Computed values

At the HSE06 level, NaCd2InSe3S (#8) shows an energy of mixing from NaCd2InS4 and NaCd2InSe4 in the I-42m structure of 1.923 meV/atom.